Simulation summary

| crystal | space group | case | method | remark | result |
|---|---|---|---|---|---|
| sapphire (Al2O3) | - | hafnium–silicon defect pair (Hf_Al–Si_Al), charge -2, atom: Al with 3 O at 1.79 Å, 2.4 Å from the defect | r²SCAN | - | ground-state q_Bader(Al) 2.38 e; defect-induced change in the Bader charge on aluminum -0.13 e |
| AlGa7As8 | F-43m | barium-on-aluminum substitution, ordered phase of the alloy | DD-RSH-CAM | spin-orbit coupling matters here, and is left out; this method missed its lab check | (1+/0) charge transition level above the VBM 0.30 eV; (1+/0) charge transition level below the CBM 1.40 eV; (0/1-) charge transition level above the VBM 0.79 eV; (0/1-) charge transition level below the CBM 0.91 eV |
| A-La2O3 | - | nitrogen–silicon defect pair (N_O–Si_La), q = +3, S = 1/2, 4-fold coordinated O site with a mean La–O distance of 2.39 Å, approximate C1 symmetry | PBEsol on HSE06 geometries | - | net spin magnetization summed over all La sites 0.02 electrons; net spin magnetization summed over all N sites 0.58 electrons; net spin magnetization summed over all O sites 0.39 electrons; net spin magnetization summed over all Si sites 0.01 electrons |
| rutile SnO2 | P42/mnm | Ga on Sn's site next to In on Sn's site, charge -1, spin 1/2, about Cs symmetry, nucleus: Sn with 6 O at 2.06 to 2.08 Å, 4.79 Å from the atom with the most spin, mean of 2 alike | HSE06 | the isotropic part lacks core polarization | Fermi contact term of the ¹¹⁹Sn hyperfine interaction 10.7 MHz; anisotropic ¹¹⁹Sn hyperfine coupling constant b (A∥ = a + 2b) -0.78 MHz |
| near-interface V_Si in the ZrO2/SiO2/Si(001) gate stack | - | on the Si side, 7.2 Å from interface 1 (SiO2 on the top (001) face of Si), site with 4 Si nearest neighbors | HSE06 | one site in one model | total spin moment in charge state -2 0.00 μB; closest Si–Si distance across the vacancy at charge -2 2.62 Å |
| hydrogenated amorphous silicon carbide (SiC:H) with 42% H (modelled as Si40C44H60) | - | reaction Si-Si + CH3OH → Si-OCH3 + H-Si of one molecule with one Si-Si bond, at one 2.4 Å bond picked for a low transition state and for a low product, with the attacked Si bonded to 3 C and 1 Si, and the leaving Si to 3 C and 1 Si at angles of 96°, 101° and 118° to the bond | rev-vdW-DF2 on r2SCAN+rVV10 geometries | barely checked against measurements; the glass is a bond-switching model; probably about 0.2 eV too low, to judge by coupled cluster on molecules | saddle-point energy (isolated molecule + pristine glass taken as zero) 1.22 eV; activation energy Ea from the lowest-energy pre-reaction state at the bond 1.63 eV |
| InN | - | interstitial oxygen atom, q = +1, S = 1/2, no electron-phonon scattering, orientational average | HSE06 (partly with r2SCAN force constants) + T-matrix and Boltzmann transport | the same calculation in r2SCAN missed its lab check on dopants that give free carriers; the defect's scattering is probably a little low; leaves out scattering by the defect's spin or reorientation; from a small supercell, whose images affect the defect strongly; rough, as an atom is too loosely held to be harmonic | defect density threshold for 10% suppression of κph at room temperature 7.1e+18 per cm³; defect density threshold for 50% suppression of κph at room temperature 9.8e+19 per cm³ |
| Al2Au | Fm-3m | tungsten-on-aluminum substitution, element-rich limits at μi = μi(pure element) or where a vacancy formation energy reaches zero, other compounds neglected | PBEsol on r2SCAN geometries | not checked against measurements | W impurity formation energy in the Au-rich limit, referenced to bulk W 2.61 eV; W impurity formation energy in the Al-rich limit, referenced to bulk W 3.29 eV |
| non-crystalline In–Ga–Zn oxide with [In]:[Ga]:[Zn] = 5:1:6 | - | O atom (bonded to 3 In and 1 Ga; 3.87 Å from the defect) at an O vacancy with one H 3.7 Å away (charge -1; as H on metal; the missing O was bonded to 2 In and 2 Zn; the metals nearest to the vacant site are Zn at 1.8 Å, In at 2.0 Å, Zn at 2.3 Å, In at 2.7 Å and In at 3.4 Å) | r²SCAN | not checked against measurements; a learned potential made the glass; it may ionize in a larger cell; metals trap two of the electrons, and in HSE06 such forms are almost never as stable as charge +1; without the cell's charged background, about 0.2 eV higher per unit of positive charge; with the core hole its sign may differ | initial-state O 1s core-level binding energy shift relative to the O average in the defect-free film 0.10 eV; initial-state O 1s core-level binding energy shift relative to the same atom in the defect-free structure 0.02 eV |
| bare Rh(111) surface | - | W atom (in F5W; bonded to 5 F, and to Rh of the surface) of the adsorbed product of the step WF6 → WF5* + F*, at a coverage of 1.01/nm² | r2SCAN ΔSCF on r2SCAN+rVV10 geometries | its lab check passed, but had no case like this; its calibration, in a metal, may not carry over; the product may have lower forms; less sure for a transition metal in a compound | EB(W 4f7/2) (EF = 0, calibrated to one experimental line) 34.26 eV |
| antipolar Pbca ZrO2 (001) slab in vacuum (6 cation layers) | - | Miller indices based on a 10.1 × 5.3 × 5.1 Å unit cell, unpassivated, 2 Y_Zr + 1 V_O per 53 Å² cell, Y in the first subsurface cation layer | LDA on r2SCAN+rVV10 geometries | the same calculation in r2SCAN+rVV10 missed its lab check; the doped film is only metastable with the dopants in the middle; includes a rearrangement of a face with the dopants in the middle | Y segregation energy relative to the slab centre (negative if favourable) -0.602 eV per Y |
| beta-Ga2O3 | C2/m | lithium–lithium defect pair (Li_Ga–Li_i), charge 0, spin 1/2, on the Ga site with 4 O at a mean 1.84 Å, about C1 symmetry, nucleus: Ga with 6 O at 1.93 to 2.06 Å, 2.0 Å from the atom with the most spin | HSE06 | a lower, rearranged state exists | ⁶⁹Ga quadrupole coupling constant 11.6 MHz; ηQ 0.22; net unpaired spin inside the atomic Voronoi polyhedron -0.006 electrons; s-projected spin magnetization within the atom's PAW sphere -0.004 electrons; l = 1 component of the spin population in the atom's PAW sphere -0.006 electrons; d-orbital spin population in the atom's PAW sphere 0.001 electrons |
| clean GaAs(001)-c(4×4)β | - | reaction NH3(g) → NH2* + H* (dissociative adsorption) at the two atoms of one dimer (bare As and bare As), the dimer is the middle one of its block, 1.28 nm² cell | r2SCAN+rVV10 | this method missed its lab check on barriers; other bonds change too | reverse barrier 0.52 eV |
| interstitial H near the interface of SiO2 on Si0.5Ge0.5(001) strained to Si | - | 1.1 Å into the amorphous SiO2 from interface 2, bonded to 2 Si at charge +1, bonded to 1 Si at charge -1 | HSE06 | one site in one model; its rebonding leaves an atom further out short of a bond; its depth differs with its charge; this method missed its lab check; includes rebonding | vertical transition level relative to the valence band maximum of Si0.5Ge0.5, q = 0 → -1 0.65 eV; structural relaxation energy after vertical charging, q = 0 to q = -1 0.39 eV; mass-weighted structural difference between the equilibrium geometries in charge states 0 and -1 7.4 amu^½ Å |
| interstitial H in amorphous Ga-Zn oxide (Ga:Zn = 5:1) | - | 174-atom sample no. 6 | HISS + transition-state theory with r2SCAN prefactors | a learned potential made the glass; the activation energy is too high, to judge by measurements | log10 defect diffusivity (cm²/s), 100 °C, EF at conduction band minimum, trapping at q = -1 -26.8; log10 defect diffusivity (cm²/s), 200 °C, EF at conduction band minimum, trapping at q = -1 -21.4; log10 defect diffusivity (cm²/s), 300 °C, EF at conduction band minimum, trapping at q = -1 -17.8; log10 defect diffusivity (cm²/s), 400 °C, EF at conduction band minimum, trapping at q = -1 -15.3 |
| (-111)-oriented monoclinic HfO2 with a hydroxylated surface holding 2.3 terminal OH, 2.3 bridged OH and 2.3 H2O per square nanometre | - | C atom (in C5HF6O2; bonded to O and 2 C; one of 2 alike) of reacted hexafluoroacetylacetone (enol) (split into C5HF6O2 (on Hf) and H (on O)), at a coverage of 0.76/nm² | HSE06 ΔSCF on r2SCAN+rVV10 geometries | not checked against measurements; other products may be lower; less sure, as electrons probably drifted into a level that the hole pulls down | core-level C 1s binding-energy shift (relative to C bonded to O and 2 C in gaseous Hhfac, a mean over 2 such atoms) -1.85 eV |
| low-density non-crystalline InGaZnO4 (mass density 4.75 g/cm³) | - | O atom (bonded to 1 In and 2 Zn; 2.72 Å from the defect) at an O vacancy with one H 4.1 Å away (charge +1; as H on metal; the missing O was bonded to 2 Ga and 1 Zn; the metals nearest to the vacant site are Zn at 2.0 Å, Ga at 2.5 Å, Ga at 3.3 Å, In at 3.6 Å and In at 3.7 Å) | r²SCAN | such values missed their lab check; a learned potential made the glass; includes a lasting rearrangement of the glass | C_Q (e²qQ/h) of ¹⁷O 5.48 MHz; asymmetry parameter η of the electric field gradient tensor 0.04 |
| Cu3Al | Pmmn | free-standing 0.42 nm thick (100) film, with the a axis shorter than b, 2 atomic layers | r²SCAN | - | optimized spacing between layers 1 and 2, counted from the top surface 2.119 Å |
| zinc-blende BP | F-43m | vanadium (V, which isn't a vacancy) on B's site | HSE06 | this method missed its lab check | only thermodynamically stable charge state 0.00 e |
| clean Si-Co-Si trilayer-terminated CoSi2(111) | - | surface Si atom (bonded to 3 Co and 3 Si, and to I of the adsorbate; 0.1 Å below the adsorbate-free surface's top heavy atom; one of 2 alike) beside reacted SiI4 (split into I2Si (on Co and Si) and 2 × I (on Co and Si)), at a coverage of 0.91/nm² | r2SCAN+rVV10 | other products may be lower | smallest bond length d(Si–Co) 2.19 Å; d_max(Si–Co) 2.30 Å; smallest bond length d(Si–Si) 2.56 Å; d_max(Si–Si) 2.59 Å; Si(surface)-I(adsorbate) bond distance 2.63 Å |
| non-crystalline In–Ga–Zn oxide with [In]:[Ga]:[Zn] = 2:3:1 | - | O atom (bonded to 2 In, 1 Ga and 1 Zn; to 2 In and 1 Ga without the defect; 3.08 Å from the defect) at interstitial H (charge -1; as a hydroxyl; nearest metals Ga at 2.4 Å, Ga at 2.5 Å, In at 2.6 Å, Ga at 2.7 Å and In at 2.9 Å) | LAK on r2SCAN geometries | such values missed their lab check; a learned potential made the glass; it may ionize in a larger cell; metals trap two of the electrons, and in HSE06 such forms are almost never as stable as charge +1 | C_Q (e²qQ/h) of ¹⁷O 3.73 MHz |
| Langmuir–Hinshelwood step PtF6* + Si(CH3)3* → PtF5* + SiF(CH3)3* on Pt(111) | - | - | harmonic transition-state theory on r2SCAN+rVV10//rev-vdW-DF2 | the same calculation in rev-vdW-DF2 missed its lab check on barriers; the saddle is only one stage's, and another may be higher; DFT didn't follow the whole path | log10 of the backward rate constant in site⁻¹ s⁻¹ at 300 °C and unit coverages -6.3 |
| isolated O adatom on clean anatase TiO2(101) | - | - | PBEsol | not checked against measurements | adatom adsorption energy, E_ads = E(slab+atom) − E(slab) − E(atom) -2.848 eV |
| (Si2O)≡Si• + Cl near the interface of HfO2/SiO2 on Si(001) | - | 0.5 Å deep in Si, interface 4, bottom Si(001)/SiO2 interface | HISS | one site in one model; the site was built around H, so may be tight; a lower structure may be missing; not checked against measurements | passivation reaction energy referenced to molecular Cl2 (EF at Si mid-gap, negative = exothermic) -3.19 eV; passivation energy with HCl, releasing 1/2 H2 (negative if exothermic, Fermi level at Si midgap) -2.17 eV |